According to r²SCAN+D3(BJ)-ATM, Sc₅In₂Al (100) [#139] (6.7 Å slab) has a workfunction of 3.46 eV. According to DFT-r2SCAN, InGa₆P₃NSb₃ [#8] has a formation energy of -0.21 eV/atom.